Calculated properties

Bi₂In₄S₉(1 0 0) surface (P2₁/m) (BiS₃ termination above BiIn, from the bulk band edges) was studied in r²SCAN+rVV10, where its VBM depth below vacuum equals 6.8 eV.
Within r²SCAN+rVV10, KC₆HO₄Cl₂·2H₂O(1 0 0) surface (P2₁/c) (half a layer of H termination above O, from the bulk band edges) is found to have a VBM depth below vacuum of 6.0 eV.
O₅Sr₂W(1 0 1) surface (Pnma) (2 O termination above Sr, from the bulk band edges) was studied in HSE06, where its VBM depth below vacuum equals 6.2 eV.
Within HSE06, C₃H₉F₆N₃O₂V₂(0 1 0) surface (P222₁) (2 H termination above HC₂ (out of H₄C₂), half a layer of H, half a layer of N, half a layer of H, 2 N, 3 H (out of H₄C₂), 2 F, C and 2 F, from the bulk band edges) is found to have a VBM depth below vacuum of 5.1 eV.